Simulation summary

* Ru2PtGa3 (Cmmm): r2SCAN theoretical band gap 0.00 eV